{"formula": "CuFe2Ge2", "sg": "Pmma", "xc": "r²SCAN", "average vacancy-set energy [eV]": 1.18}
{"formula": "Cu2YSi2", "sg": "I4/mmm", "xc": "r²SCAN", "average vacancy-set energy [eV]": 1.73}
{"formula": "In3Co2La9", "sg": "P-3m1", "xc": "r²SCAN", "average vacancy-set energy [eV]": 1.20}
{"formula": "Al9Co2Sr", "sg": "P6/mmm", "xc": "r²SCAN", "average vacancy-set energy [eV]": 2.01}
{"formula": "IrFe", "sg": "P-6m2", "xc": "r²SCAN", "average vacancy-set energy [eV]": 1.46}
{"formula": "ErPd5Si", "sg": "P4/mmm", "xc": "r²SCAN", "average vacancy-set energy [eV]": 1.69}
{"formula": "Bi2Pd2Ba", "sg": "P21/m", "xc": "r2SCAN+rVV10", "average vacancy-set energy [eV]": 1.12}
{"formula": "NiU2Sb4", "sg": "P-4m2", "xc": "r²SCAN", "average vacancy-set energy [eV]": 1.24}
{"formula": "Al3Fe2Si", "sg": "Fd-3m", "xc": "r²SCAN", "average vacancy-set energy [eV]": 0.85}
{"formula": "gamma-Nb4N3", "xc": "r²SCAN", "average vacancy-set energy [eV]": 0.90}
{"formula": "PtRu5", "sg": "Cmmm", "xc": "r²SCAN", "average vacancy-set energy [eV]": 1.85}
{"formula": "AlCu4", "sg": "P213", "xc": "r²SCAN", "average vacancy-set energy [eV]": 0.79}
{"formula": "Mg6YCa", "sg": "P4/mmm", "xc": "r²SCAN", "average vacancy-set energy [eV]": 0.78}
{"formula": "Nb2Pt", "sg": "P42/mnm", "xc": "r²SCAN", "average vacancy-set energy [eV]": 2.06}
{"formula": "MnIr3", "sg": "P63/mmc", "xc": "r²SCAN", "average vacancy-set energy [eV]": 1.83}
{"formula": "PrAgGa", "sg": "Imm2", "xc": "r²SCAN", "average vacancy-set energy [eV]": 1.52}